{"compound": "BaSrLaTaO6", "space_group": "Cm, no. 8", "method": "HSE", "calculated lowest direct bandgap [eV]": 5.407}
{"compound": "La2AuSi", "space_group": "Pmmm, no. 47", "method": "MACE-MPA-0 (machine-learned potential)", "remark": "doubtful: it relaxed to a cell whose proportions differ from the given one's by over 8%", "GH [GPa]": 12.45, "E_VRH [GPa]": 35.01, "C11 [GPa]": 69.57, "C12 [GPa]": 59.66, "C13 [GPa]": 56.78, "C33 [GPa]": 76.06}